{"compound": "isolated TiO2(100) slab of 8 cation layers cleaved from bulk anatase (I41/amd)", "system": "(2×1) surface cell of 72 Å², 4 H2O adsorbed per side", "method": "one-shot HSE06 on r²SCAN+rVV10 orbitals and geometries", "remark": "not checked against measurements; sensitive to the arrangement of H; one-shot gaps come out too wide in this compound; the k-mesh can miss a band edge", "electron affinity measured from the bulk EC to the mean of the two surface vacuum levels [eV]": 3.33}
{"compound": "bare W(110)", "system": "Hf atom (bonded to 4 Cl, and to 4 W of the surface) of intact adsorbed HfCl4, coverage 0.88 per nm²", "method": "r²SCAN+rVV10", "Hf-Cl bond length (min) [Å]": 2.34, "largest bond length d(Hf–Cl) [Å]": 2.53, "shortest adsorbate–surface Hf–W distance [Å]": 2.76, "Hf-W bond length to surface (max) [Å]": 3.23, "vertical offset Δz from the highest non-H atom of the pre-adsorption surface [Å]": 2.4}